DFT-LDA predicts that HfZrSn$_{2}$Se$_{4}$Te$_{4}$ (No. 12) has a density of electronic states g(E) within roughly 0.4 eV on either side of the Fermi level of 0.218 states/eV per atom.
r2SCAN+rVV10 predicts that Mo3Ir (Pm-3n) has a density of electronic states g(E) within roughly 0.4 eV on either side of the Fermi level of 1.071 states/eV per atom.
rVV10 gives PtSnSe$_{4}$ (No. 12) a density of electronic states g(E) within roughly 0.4 eV on either side of the Fermi level of 0.193 states/eV per atom and a highest zone-center phonon frequency of the computed cell of 209.9 cm^-1.
SCAN+rVV10 predicts that TaSiTe (No. 129) has a density of electronic states g(E) within roughly 0.4 eV on either side of the Fermi level of 0.413 states/eV per atom.
r2SCAN+SOC predicts that Hf$_{2}$AlSiGe (No. 8) has a density of electronic states g(E) within roughly 0.4 eV on either side of the Fermi level of 0.362 states/eV per atom and an excess enthalpy over a mechanical mixture of Immm Hf$_{2}$AlSi$_{2}$ and Immm Hf$_{2}$AlGe$_{2}$ of 5.330 meV per atom.
HSE06 hybrid DFT predicts that Nb$_{2}$MoAlC$_{2}$ (No. 186) has a density of electronic states g(E) within roughly 0.4 eV on either side of the Fermi level of 0.322 states/eV per atom.
HSE06 hybrid DFT gives Ag6TeSe6 (R-3m) a density of electronic states g(E) within roughly 0.4 eV on either side of the Fermi level of 0.315 states/eV per atom.
r2SCAN+rVV10 gives ZrTiPbO$_{2}$ (No. 63) a density of electronic states g(E) within roughly 0.4 eV on either side of the Fermi level of 0.451 states/eV per atom, a spin polarisation of the electronic states near the Fermi level of 57.45 %, a max. atomic spin moment m$_{s}$ of 0.825 μB and an excess enthalpy over a mechanical mixture of I4/mmm Zr$_{2}$PbO$_{2}$ and I4/mmm Ti$_{2}$PbO$_{2}$ of 1.806 meV per atom.
optPBE-vdW predicts that HfS (P63/mmc) has a density of electronic states g(E) within roughly 0.4 eV on either side of the Fermi level of 0.349 states/eV per atom.
BEEF-vdW predicts that V$_{2}$Te (No. 129) has a density of electronic states g(E) within roughly 0.4 eV on either side of the Fermi level of 0.871 states/eV per atom.
optB86b-vdW gives AlB2-type ZrB2 (P6/mmm) a density of electronic states g(E) within roughly 0.4 eV on either side of the Fermi level of 0.105 states/eV per atom.
rev-vdW-DF2 gives pyrite-type silicon diphosphide a density of electronic states g(E) within roughly 0.4 eV on either side of the Fermi level of 0.123 states/eV per atom.
OFR2 gives Zr$_{3}$PtSe$_{8}$ (No. 164) (P = 6 GPa) a density of electronic states g(E) within roughly 0.4 eV on either side of the Fermi level of 0.190 states/eV per atom.
HSE06 hybrid DFT gives CrMoRu (No. 74) a density of electronic states g(E) within roughly 0.4 eV on either side of the Fermi level of 0.563 states/eV per atom, an arithmetic mean of the Voigt and Reuss shear moduli of 121.2 GPa, a VRH-averaged elastic modulus E of 318.4 GPa, a highest zone-center phonon frequency of the computed cell of 402.1 cm^-1, an excess enthalpy over a mechanical mixture of Fd$\bar{3}$m Cr$_{2}$Ru and Fd$\bar{3}$m Mo$_{2}$Ru of 10.62 meV per atom and a Hill-averaged Poisson ratio of 0.314.
SOGGA11 predicts that Zr4Nb4Al3Ga (Amm2) has a density of electronic states g(E) within roughly 0.4 eV on either side of the Fermi level of 0.854 states/eV per atom.
DFT-LDA predicts that Al1 Ga1 Si4 Y4 (C2/m) has a density of electronic states g(E) within roughly 0.4 eV on either side of the Fermi level of 0.481 states/eV per atom and an excess enthalpy over a mechanical mixture of Immm Y$_{2}$AlSi$_{2}$ and Immm Y$_{2}$GaSi$_{2}$ of 1.497 meV per atom.